Relaxed structures from a DFT study of Al on Sn's site in SnO2 (P42/mnm)

They can include metastable forms and reference structures, such as a clean host or a free molecule. Learned potentials proposed many of the starting structures, and made any amorphous part.

A periodic cell (AlO80Sn39, net moment 1 μB), relaxed in HSE06:
120
Lattice="9.5191 -4.7596 -6.4013 -4.7596 -9.5191 6.4013 -9.5191 4.7596 -6.4013" pbc="T T T"
O 0.89 -0.882 -11.325
Sn -0.001 -0.002 -9.684
O 1.433 -3.279 -9.615
O -1.47 -1.46 -9.613
O -3.281 1.437 -9.615
O -3.834 -5.686 -7.998
O -0.927 -3.83 -8.003
O 3.822 -3.839 -8.011
Sn -2.382 -2.364 -7.991
Sn 2.363 -2.366 -8.009
O -3.849 -0.913 -7.999
O 0.909 -0.914 -8.029
O -5.697 0.943 -8.01
Al -4.623 -9.386 -6.403
O -3.305 -8.08 -6.403
O -1.451 -6.221 -6.403
O 3.306 -6.219 -6.403
Sn -4.758 -4.762 -6.403
Sn -0.003 -4.758 -6.403
Sn 4.736 -4.741 -6.403
O -3.303 -3.295 -6.403
O 1.45 -3.293 -6.403
O 6.193 -3.299 -6.403
O -6.23 -1.449 -6.403
O -1.456 -1.448 -6.403
Sn -4.786 0.027 -6.403
O -8.056 1.435 -6.403
O -3.294 1.45 -6.403
O -5.64 -8.63 -4.925
O -0.903 -8.603 -4.801
O 3.855 -8.596 -4.804
Sn -7.098 -7.183 -4.819
Sn -2.383 -7.159 -4.816
Sn 7.099 -7.167 -4.755
Sn 2.381 -7.14 -4.802
O -3.834 -5.686 -4.807
O 0.927 -5.673 -4.801
O 5.701 -5.673 -4.819
O -5.679 -3.838 -4.802
O -0.928 -3.83 -4.803
O 3.822 -3.839 -4.795
Sn -7.137 -2.382 -4.801
Sn -2.382 -2.364 -4.814
Sn 2.363 -2.366 -4.796
O -8.607 -0.924 -4.793
O -3.849 -0.913 -4.807
O 0.908 -0.914 -4.776
O -5.697 0.943 -4.796
Sn -7.179 2.422 -4.817
O -1.474 -10.966 -3.209
Sn 0.013 -9.535 -3.199
Sn 4.754 -9.539 -3.195
O -3.298 -8.064 -3.209
O 1.468 -8.066 -3.203
O 6.203 -8.07 -3.175
O -6.199 -6.245 -3.209
O -1.46 -6.214 -3.207
O 3.309 -6.218 -3.205
Sn -9.506 -4.775 -3.205
Sn -4.765 -4.78 -3.209
Sn -0.006 -4.753 -3.205
Sn 4.753 -4.745 -3.196
O -8.051 -3.306 -3.201
O -3.316 -3.31 -3.229
O 1.433 -3.279 -3.191
O -10.979 -1.454 -3.198
O -6.21 -1.459 -3.199
O -1.471 -1.46 -3.192
Sn -9.525 0.007 -3.199
Sn -4.767 0.014 -3.208
O -3.281 1.437 -3.19
Sn -0.001 -0.002 -3.121
Sn 2.421 -11.942 -1.585
O 0.938 -10.465 -1.607
O -5.672 -8.61 -1.629
O -0.907 -8.607 -1.598
O 3.84 -8.597 -1.603
Sn -7.128 -7.159 -1.606
Sn -2.368 -7.152 -1.607
Sn 2.382 -7.142 -1.603
O -8.576 -5.69 -1.605
O -3.817 -5.669 -1.6
O 0.912 -5.683 -1.611
O -10.422 -3.843 -1.603
O -5.664 -3.836 -1.6
O -0.924 -3.807 -1.582
Sn -11.902 -2.4 -1.588
Sn -7.138 -2.381 -1.603
Sn -2.42 -2.407 -1.649
Sn 2.34 -2.337 -1.587
O -8.592 -0.914 -1.603
O -3.819 -0.913 -1.585
O 0.89 -0.883 -1.48
O -1.464 -10.979 -0.001
O 3.289 -10.956 -0.001
Sn -4.754 -9.513 -0.001
Sn 0.024 -9.546 -0.001
O -3.297 -8.058 -0.001
O 1.461 -8.061 -0.001
O -10.95 -6.231 -0.002
O -6.201 -6.235 -0.001
O -1.455 -6.218 -0.001
Sn -9.506 -4.771 -0.001
Sn -4.756 -4.771 -0.001
Sn 0.009 -4.774 -0.001
O -8.049 -3.306 -0.001
O -3.278 -3.27 -0.001
O -1.37 -1.365 -0.001
O 0.938 -10.465 1.605
O -5.672 -8.61 1.626
O -0.907 -8.607 1.596
Sn -7.128 -7.159 1.603
Sn -2.368 -7.152 1.604
O -8.576 -5.69 1.602
O -3.817 -5.669 1.598
O -0.924 -3.807 1.579
O -1.474 -10.966 3.207
O -3.297 -8.064 3.207
O -6.2 -6.245 3.206
O -5.639 -8.63 4.922

A periodic cell (AlO80Sn39, charge -1), relaxed in HSE06:
120
Lattice="9.5191 -4.7596 -6.4013 -4.7596 -9.5191 6.4013 -9.5191 4.7596 -6.4013" pbc="T T T"
O 0.888 -0.897 -11.3
Sn -0.001 -0.003 -9.678
O 1.431 -3.298 -9.609
O -1.459 -1.451 -9.6
O -3.286 1.449 -9.606
O -3.833 -5.68 -8.001
O -0.938 -3.843 -8.001
O 3.817 -3.836 -8.004
Sn -2.392 -2.372 -8.008
Sn 2.356 -2.378 -8.007
O -3.854 -0.913 -7.997
O 0.909 -0.92 -8.022
O -5.701 0.942 -8.01
O -3.352 -8.121 -6.402
O -1.469 -6.245 -6.402
O 3.298 -6.218 -6.402
Sn -4.759 -4.761 -6.402
Sn -0.022 -4.772 -6.402
Sn 4.754 -4.748 -6.402
O -3.307 -3.296 -6.402
O 1.435 -3.303 -6.402
O 6.192 -3.283 -6.402
O -1.466 -1.458 -6.402
O -6.23 -1.449 -6.402
Sn -4.784 0.031 -6.402
Sn -0.001 -0.003 -6.402
O -8.05 1.423 -6.402
O -3.292 1.459 -6.402
O -5.649 -8.628 -4.899
O -0.915 -8.618 -4.801
O 3.841 -8.601 -4.804
Sn -7.09 -7.184 -4.813
Sn -2.419 -7.194 -4.828
Sn 2.379 -7.143 -4.802
Sn 7.177 -7.091 -4.829
O -3.833 -5.68 -4.804
O 0.917 -5.684 -4.804
O 5.673 -5.668 -4.801
O -5.668 -3.826 -4.797
O -0.938 -3.843 -4.804
O 3.817 -3.836 -4.8
Sn -7.14 -2.383 -4.801
Sn -2.392 -2.372 -4.796
Sn 2.356 -2.378 -4.798
O -8.612 -0.94 -4.797
O -3.854 -0.913 -4.807
O 0.909 -0.92 -4.782
O -5.7 0.942 -4.794
Sn -7.191 2.418 -4.813
O -1.476 -10.974 -3.205
Sn 0.008 -9.54 -3.199
Sn 4.778 -9.514 -3.204
O -3.302 -8.075 -3.199
O 1.462 -8.07 -3.203
O 6.226 -8.044 -3.221
O -6.192 -6.228 -3.208
O -1.468 -6.241 -3.221
O 3.296 -6.215 -3.203
Sn -9.511 -4.781 -3.205
Sn -4.741 -4.754 -3.2
Sn -0.021 -4.771 -3.204
Sn 4.749 -4.745 -3.199
O -8.057 -3.311 -3.2
O -3.293 -3.284 -3.182
O 1.431 -3.298 -3.195
O -10.987 -1.482 -3.182
O -6.224 -1.455 -3.2
O -1.459 -1.451 -3.204
Sn -9.54 -0.012 -3.2
Sn -4.77 0.015 -3.205
O -3.286 1.449 -3.198
Sn -0.001 -0.003 -3.127
Sn 2.429 -11.943 -1.59
O 0.939 -10.467 -1.609
O -5.671 -8.606 -1.621
O -0.908 -8.613 -1.596
O 3.851 -8.586 -1.606
Sn -2.369 -7.154 -1.607
Sn -7.117 -7.147 -1.605
Sn 2.379 -7.143 -1.602
O -8.578 -5.69 -1.603
O -3.823 -5.683 -1.599
O 0.907 -5.699 -1.606
O -10.434 -3.858 -1.602
O -5.678 -3.842 -1.6
O -0.928 -3.846 -1.6
Sn -11.938 -2.435 -1.575
Sn -7.14 -2.383 -1.601
Sn -2.342 -2.331 -1.575
Sn 2.328 -2.342 -1.59
O -8.602 -0.924 -1.599
O -3.847 -0.908 -1.602
O 0.888 -0.897 -1.504
O -1.469 -10.984 -0.001
O 3.289 -10.949 -0.001
Sn 0.023 -9.556 -0.001
O -3.295 -8.068 -0.001
O 1.468 -8.077 -0.001
O -10.953 -6.243 -0.001
O -6.197 -6.222 -0.001
O -1.454 -6.229 -0.001
Sn -9.515 -4.778 -0.001
Sn -4.739 -4.753 -0.001
Sn -0.003 -4.764 -0.001
O -8.06 -3.308 -0.001
O -3.293 -3.281 -0.001
O -1.409 -1.405 -0.001
Al -0.001 -0.003 -0.001
O 0.939 -10.467 1.607
O -5.671 -8.606 1.619
O -0.908 -8.613 1.594
Sn -2.369 -7.154 1.605
Sn -7.117 -7.147 1.604
O -8.578 -5.69 1.601
O -3.823 -5.683 1.598
O -0.928 -3.846 1.598
O -1.476 -10.974 3.203
O -3.302 -8.075 3.197
O -6.193 -6.228 3.206
O -5.649 -8.628 4.897
